formula & space group & method & result \\
\hline
Nb$_{3}$BaO$_{6}$ & P$\bar{6}$2m & r2SCAN & spin polarization of the current (negative for minority spin) 0.00 %; ω$_{p}$,min over all directions 0.09 eV; maximum plasma frequency over all directions 2.37 eV; ρ$_{0λ}$ 42.2 10⁻¹⁶ Ω m²; best-axis resistivity scaling figure of merit ρ$_{0}$ × λ 28.2 10⁻¹⁶ Ω m²; r.m.s. velocity on the Fermi surface 2.88 10⁵ m/s \\
Hf$_{3}$Sc & P6$_{3}$/mmc & r2SCAN & spin polarization of the current (negative for minority spin) 0.00 %; ω$_{p}$,min over all directions 3.08 eV; maximum plasma frequency over all directions 3.31 eV; ρ$_{0λ}$ 19.3 10⁻¹⁶ Ω m²; best-axis resistivity scaling figure of merit ρ$_{0}$ × λ 16.5 10⁻¹⁶ Ω m²; worst-axis ρλ product 21.1 10⁻¹⁶ Ω m² \\
Chevrel-phase Mo$_{3}$S$_{4}$ & - & r²SCAN+rVV10 & spin polarization of the current (negative for minority spin) 0.00 %; r.m.s. velocity on the Fermi surface 1.92 10⁵ m/s; ω$_{p}$,min over all directions 1.60 eV; ρ$_{0λ}$ 37.6 10⁻¹⁶ Ω m²; best-axis resistivity scaling figure of merit ρ$_{0}$ × λ 35.9 10⁻¹⁶ Ω m²; worst-axis ρλ product 38.5 10⁻¹⁶ Ω m² \\
Rh$_{2}$Si & Fm$\bar{3}$m & r2SCAN & spin polarization of the current (negative for minority spin) 0.00 %; ω$_{p}$,min over all directions 7.89 eV; maximum plasma frequency over all directions 7.89 eV; ρ$_{0λ}$ 6.4 10⁻¹⁶ Ω m²; best-axis resistivity scaling figure of merit ρ$_{0}$ × λ 6.4 10⁻¹⁶ Ω m²; worst-axis ρλ product 6.4 10⁻¹⁶ Ω m² \\
NiGe2 & Fm-3m & r2SCAN & spin polarization of the current (negative for minority spin) 0.00 %; ω$_{p}$,min over all directions 6.59 eV; maximum plasma frequency over all directions 6.59 eV; ρ$_{0λ}$ 10.3 10⁻¹⁶ Ω m²; best-axis resistivity scaling figure of merit ρ$_{0}$ × λ 10.3 10⁻¹⁶ Ω m²; worst-axis ρλ product 10.3 10⁻¹⁶ Ω m² \\
Ti5Si3 & P63/mcm & r2SCAN & spin polarization of the current (negative for minority spin) 0.00 %; ω$_{p}$,min over all directions 2.26 eV; maximum plasma frequency over all directions 3.12 eV; ρ$_{0λ}$ 21.9 10⁻¹⁶ Ω m²; best-axis resistivity scaling figure of merit ρ$_{0}$ × λ 16.1 10⁻¹⁶ Ω m²; worst-axis ρλ product 26.7 10⁻¹⁶ Ω m² \\
Sn$_{4}$SbTe$_{7}$ & P$\bar{3}$m1 & r2SCAN & spin polarization of the current (negative for minority spin) 0.00 %; ω$_{p}$,min over all directions 2.82 eV; maximum plasma frequency over all directions 2.94 eV; ρ$_{0λ}$ 30.8 10⁻¹⁶ Ω m²; best-axis resistivity scaling figure of merit ρ$_{0}$ × λ 29.7 10⁻¹⁶ Ω m²; worst-axis ρλ product 31.4 10⁻¹⁶ Ω m² \\
GaZn$_{2}$Ni$_{3}$ & P$\bar{3}$m1 & r2SCAN & spin polarization of the current (negative for minority spin) 0.00 %; ω$_{p}$,min over all directions 6.37 eV; maximum plasma frequency over all directions 6.55 eV; ρ$_{0λ}$ 7.2 10⁻¹⁶ Ω m²; best-axis resistivity scaling figure of merit ρ$_{0}$ × λ 7.0 10⁻¹⁶ Ω m²; worst-axis ρλ product 7.6 10⁻¹⁶ Ω m² \\
NbTiC$_{2}$ & I4$_{1}$/amd & r2SCAN & spin polarization of the current (negative for minority spin) 0.00 %; ω$_{p}$,min over all directions 4.28 eV; maximum plasma frequency over all directions 6.01 eV; ρ$_{0λ}$ 11.4 10⁻¹⁶ Ω m²; best-axis resistivity scaling figure of merit ρ$_{0}$ × λ 9.7 10⁻¹⁶ Ω m²; worst-axis ρλ product 17.8 10⁻¹⁶ Ω m² \\
LiAg2Sb & Cmcm & r2SCAN & spin polarization of the current (negative for minority spin) 0.00 %; ω$_{p}$,min over all directions 3.50 eV; maximum plasma frequency over all directions 4.63 eV; ρ$_{0λ}$ 22.6 10⁻¹⁶ Ω m²; best-axis resistivity scaling figure of merit ρ$_{0}$ × λ 18.6 10⁻¹⁶ Ω m²; worst-axis ρλ product 30.1 10⁻¹⁶ Ω m² \\
GeSb$_{2}$ & P$\bar{3}$m1 & r²SCAN+rVV10 & spin polarization of the current (negative for minority spin) 0.00 %; r.m.s. velocity on the Fermi surface 9.92 10⁵ m/s; ω$_{p}$,min over all directions 5.77 eV; ρ$_{0λ}$ 12.7 10⁻¹⁶ Ω m²; best-axis resistivity scaling figure of merit ρ$_{0}$ × λ 12.1 10⁻¹⁶ Ω m²; worst-axis ρλ product 14.4 10⁻¹⁶ Ω m² \\
Y$_{4}$SbTe$_{3}$ & Pm$\bar{3}$m & r2SCAN & spin polarization of the current (negative for minority spin) 0.00 %; ω$_{p}$,min over all directions 4.93 eV; maximum plasma frequency over all directions 4.93 eV; ρ$_{0λ}$ 15.5 10⁻¹⁶ Ω m²; best-axis resistivity scaling figure of merit ρ$_{0}$ × λ 15.5 10⁻¹⁶ Ω m²; worst-axis ρλ product 15.5 10⁻¹⁶ Ω m² \\